First-principles data

According to vdW-DF-cx, ScNi2Pt3 in No. 65 (remark: doubtful: it includes the strain energy of another functional's geometry) has a formation energy of -0.48 eV/atom. According to PBEsol, Cd3PbSSeTe2 in No. 69 has a formation energy of -0.35 eV/atom. According to AM05, Pd2AuZn3 in P4/mmm (remark: doubtful: it includes the strain energy of another functional's geometry) has a formation energy of -0.45 eV/atom. At the SevenNet-l3i5 (machine-learned potential) level, LaSiO3F in No. 189 shows a formation energy of -3.07 eV/atom. According to r2SCAN, LaYAsSb in No. 160 has a formation energy of -1.63 eV/atom. At the LDA level, Sc2Mo2BC2 in No. 1 (remark: doubtful: it includes the strain energy of another functional's geometry) shows a formation energy of -0.39 eV/atom. At the r2SCAN level, TiTe4 in P4/mcc shows a formation energy of -0.47 eV/atom. According to MS1, Fr2PoCl4Br2 in No. 139 (remark: doubtful: it includes the strain energy of another functional's geometry) has a formation energy of -1.38 eV/atom. According to r2SCAN+D4, La6SbBi5 in No. 12 (remark: doubtful: it includes the strain energy of another functional's geometry) has a formation energy of -1.35 eV/atom. According to HSE06, Ce2Ni2Al3Si5 in No. 8 has a formation energy of -0.54 eV/atom. According to HSE06, Ba8Ir4AlGa3 in R3m has a formation energy of -0.43 eV/atom. According to PET-OMat-S (machine-learned potential), MgCd2Ga in No. 63 has a formation energy of -0.05 eV/atom. At the r2SCAN level, Mn4Co3Ni in No. 42 shows a formation energy of 0.33 eV/atom. At the HSE06 level, CsRb4I5 in Immm shows a formation energy of -1.72 eV/atom. According to HSE06, Pd4Si in No. 125 (remark: doubtful: it includes the strain energy of another functional's geometry) has a formation energy of -0.60 eV/atom. At the r2SCAN level, Mg2PdAu6 in C2/m shows a formation energy of -0.40 eV/atom.